1. vacuum-separated ZrO2 (010) slab containing 6 cation planes and constructed from the non-centrosymmetric orthorhombic structure (space group Pca2_1), polar axis c, with 2 × (O replaced by 2 F) on each face per 27 Å² cell: r2SCAN+rVV10 (remark: not checked against measurements; it may have no barrier to the lower form; only metastable) E_surf (mean of both faces, relative to the crystal and free HF and H2O at 0 K) -1.00 J/m^2, relative energy ΔE with the bulk m-phase (P21/c) and isolated HF and H2O at 0 K as reference states -244.7 meV per cation, E_sub per substitution of 2 F for one O on the pristine slab, using HF and producing H2O (negative when energetically favoured) -2.590 eV, ΔE above the lowest-energy configuration found for the same film 86 meV per cation, abs. face-to-face vacuum-level offset 1.82 eV, ionization potential change ΔI compared with the bare slab (bulk valence band top to vacuum level, both faces averaged) 1.19 eV
2. a free-standing (001) film of 6 cation layers cut from non-polar orthorhombic (Pbcn) HfO2, indexed on a 4.9 × 5.7 × 5.2 Å cell, with 1 H2O taken up on each face per 28 Å² cell: one-shot HSE06 on r2SCAN+rVV10 orbitals and geometries (remark: the same calculation in r2SCAN+rVV10 missed its lab check) E_surf (mean of both faces, relative to the crystal and free H2O at 0 K) 0.71 J/m^2, adsorption energy per H2O relative to the bare film (negative if favorable) -1.646 eV